Calculated properties

Q: What does r2SCAN meta-GGA give for Sc$_{2}$AuGa in P4/mmm, no. 123?
A: The field gradient Vzz (Sc) is 0.10 ×10²¹ V/m², the field gradient's asymmetry (Sc) is 0.00, the quadrupole coupling size (Sc) is 0.543 MHz, the highest NQR line (Sc) is 0.116 MHz, the field gradient Vzz (Ga) is -3.51 ×10²¹ V/m² and the field gradient's asymmetry (Ga) is 0.00.

Q: What does r2SCAN meta-GGA give for Sc2IrAgC in P4/mmm?
A: The field gradient Vzz (C) is -2.75 ×10²¹ V/m² and the field gradient's asymmetry (C) is 0.00.

Q: What does r2SCAN meta-GGA give for CaRh$_{2}$Al in P4/mmm, no. 123?
A: The field gradient Vzz (Ca) is -2.14 ×10²¹ V/m², the field gradient's asymmetry (Ca) is 0.00, the quadrupole coupling size (Ca) is 2.11 MHz, the highest NQR line (Ca) is 0.452 MHz, the field gradient Vzz (Rh) is 3.38 ×10²¹ V/m² and the field gradient's asymmetry (Rh) is 0.00.

Q: What does r2SCAN meta-GGA give for HfCo3B in Pm-3m?
A: The field gradient Vzz (Hf) is 3.54 ×10²¹ V/m², the field gradient's asymmetry (Hf) is 0.00, the quadrupole coupling size (Hf) is 289 MHz, the highest NQR line (Hf) is 61.8 MHz, the field gradient Vzz (Co) is -1.35 ×10²¹ V/m² and the field gradient's asymmetry (Co) is 0.59.

Task: estimate the r2SCAN+rVV10 result for Rb$_{2}$RuBr$_{4}$F$_{2}$ in C2/m, no. 12.
Answer: field gradient Vzz (F) 11.8 ×10²¹ V/m² and field gradient's asymmetry (F) 0.02

Task: estimate the r2SCAN meta-GGA result for K3TbSi3O8(OH)2 in Pnma.
Answer: field gradient Vzz (H) 2.65 ×10²¹ V/m², field gradient's asymmetry (H) 0.07, quadrupole coupling size (H) 0.183 MHz and highest NQR line (H) 0.141 MHz

Q: What does r2SCAN meta-GGA give for Ga5Al4 in I4/mmm?
A: The field gradient Vzz (Al) is 0.17 ×10²¹ V/m², the field gradient's asymmetry (Al) is 0.75, the quadrupole coupling size (Al) is 0.598 MHz and the highest NQR line (Al) is 0.165 MHz.

Task: estimate the r2SCAN+U+rVV10 result for vanadium tetrafluoride in I4/mmm, no. 139.
Answer: field gradient Vzz (V) -3.51 ×10²¹ V/m², field gradient's asymmetry (V) 0.00, quadrupole coupling size (V) 4.42 MHz and highest NQR line (V) 0.946 MHz

Q: What does r2SCAN meta-GGA give for Ta$_{2}$VC$_{2}$ in C2/m, no. 12?
A: The field gradient Vzz (V) is -7.61 ×10²¹ V/m², the field gradient's asymmetry (V) is 0.38, the quadrupole coupling size (V) is 9.57 MHz and the highest NQR line (V) is 2.02 MHz.

Task: estimate the r2SCAN+rVV10 result for BaRhBiSb in P4/nmm, no. 129.
Answer: field gradient Vzz (Bi) -102 ×10²¹ V/m², field gradient's asymmetry (Bi) 0.00, quadrupole coupling size (Bi) 1041 MHz, highest NQR line (Bi) 174 MHz, field gradient Vzz (Sb) -2.32 ×10²¹ V/m² and field gradient's asymmetry (Sb) 0.00

Q: What does r2SCAN meta-GGA give for Ti5CuBi3 in P63/mcm?
A: The field gradient Vzz (Cu) is -0.71 ×10²¹ V/m², the field gradient's asymmetry (Cu) is 0.00, the quadrupole coupling size (Cu) is 3.79 MHz, the highest NQR line (Cu) is 1.89 MHz, the field gradient Vzz (Bi) is -15.2 ×10²¹ V/m² and the field gradient's asymmetry (Bi) is 0.59.

Q: What does r2SCAN meta-GGA give for calcium carbide in C2/m, no. 12?
A: The field gradient Vzz (Ca) is -3.82 ×10²¹ V/m², the field gradient's asymmetry (Ca) is 0.01, the quadrupole coupling size (Ca) is 3.77 MHz, the highest NQR line (Ca) is 0.808 MHz, the field gradient Vzz (C) is -7.13 ×10²¹ V/m² and the field gradient's asymmetry (C) is 0.00.

Task: estimate the r2SCAN+rVV10 result for Ag$_{4}$Br$_{2}$Cl$_{2}$F in C2/m, no. 12.
Answer: field gradient Vzz (Br) -11.2 ×10²¹ V/m², field gradient's asymmetry (Br) 0.38, quadrupole coupling size (Br) 83.7 MHz, highest NQR line (Br) 42.9 MHz, field gradient Vzz (Cl) 4.87 ×10²¹ V/m² and field gradient's asymmetry (Cl) 0.96

Q: What does r2SCAN+U give for BiMnCr$_{2}$O$_{8}$ in Cmmm, no. 65?
A: The field gradient Vzz (Bi) is 27.9 ×10²¹ V/m², the field gradient's asymmetry (Bi) is 0.51, the quadrupole coupling size (Bi) is 284 MHz, the highest NQR line (Bi) is 46.3 MHz, the field gradient Vzz (Mn) is 1.11 ×10²¹ V/m² and the field gradient's asymmetry (Mn) is 0.36.

Q: What does r2SCAN meta-GGA give for Sc$_{2}$WB$_{6}$ in P6/mmm, no. 191?
A: The field gradient Vzz (Sc) is 0.90 ×10²¹ V/m², the field gradient's asymmetry (Sc) is 0.00, the quadrupole coupling size (Sc) is 4.79 MHz, the highest NQR line (Sc) is 1.03 MHz, the field gradient Vzz (W) is 20.2 ×10²¹ V/m² and the field gradient's asymmetry (W) is 0.00.

Task: estimate the r2SCAN meta-GGA result for La$_{3}$PdGa$_{5}$O$_{14}$ in P321, no. 150.
Answer: field gradient Vzz (La) -10.8 ×10²¹ V/m², field gradient's asymmetry (La) 0.87, quadrupole coupling size (La) 53.9 MHz and highest NQR line (La) 10.6 MHz

Task: estimate the r2SCAN meta-GGA result for Rb2UHfO6 in Fm-3m.
Answer: field gradient Vzz (Rb) 0.00 ×10²¹ V/m², field gradient Vzz (U) 0.00 ×10²¹ V/m², field gradient Vzz (Hf) 0.00 ×10²¹ V/m², field gradient Vzz (O) 2.46 ×10²¹ V/m², field gradient's asymmetry (O) 0.00 and quadrupole coupling size (O) 1.52 MHz

Q: What does r2SCAN+rVV10 give for UAg2Y2Se6 in P-1, #2?
A: The field gradient Vzz (Ag) is -7.59 ×10²¹ V/m², the field gradient's asymmetry (Ag) is 0.71, the field gradient Vzz (Y) is 2.05 ×10²¹ V/m² and the field gradient's asymmetry (Y) is 0.46.

Task: estimate the r2SCAN+rVV10 result for C$_{2}$H$_{6}$Ag$_{2}$N$_{12}$ in C2/c, no. 15.
Answer: field gradient Vzz (Ag) 12.1 ×10²¹ V/m², field gradient's asymmetry (Ag) 0.77, field gradient Vzz (C) -0.71 ×10²¹ V/m² and field gradient's asymmetry (C) 0.75

Task: estimate the r2SCAN meta-GGA result for BaCu$_{2}$F$_{8}$ in I422, no. 97.
Answer: field gradient Vzz (Ba) -7.69 ×10²¹ V/m², field gradient's asymmetry (Ba) 0.00, quadrupole coupling size (Ba) 43.9 MHz, highest NQR line (Ba) 21.9 MHz, field gradient Vzz (Cu) -23.3 ×10²¹ V/m² and field gradient's asymmetry (Cu) 0.01

Q: What does r2SCAN meta-GGA give for PuOs$_{4}$P$_{12}$ in Im$\bar{3}$, no. 204?
A: The field gradient Vzz (P) is -6.21 ×10²¹ V/m² and the field gradient's asymmetry (P) is 0.49.

Task: estimate the r2SCAN meta-GGA result for Zr$_{8}$Co$_{3}$Zn in C222, no. 21.
Answer: field gradient Vzz (Zn) 1.37 ×10²¹ V/m², field gradient's asymmetry (Zn) 0.73, quadrupole coupling size (Zn) 4.03 MHz and highest NQR line (Zn) 1.12 MHz

Task: estimate the r2SCAN meta-GGA result for Pt6CuAl5 in Immm.
Answer: field gradient Vzz (Cu) -3.13 ×10²¹ V/m², field gradient's asymmetry (Cu) 0.29, quadrupole coupling size (Cu) 16.7 MHz and highest NQR line (Cu) 8.44 MHz

Task: estimate the r2SCAN meta-GGA result for NiAgSn$_{6}$ in R$\bar{3}$, no. 148.
Answer: field gradient Vzz (Sn) -15.8 ×10²¹ V/m² and field gradient's asymmetry (Sn) 0.31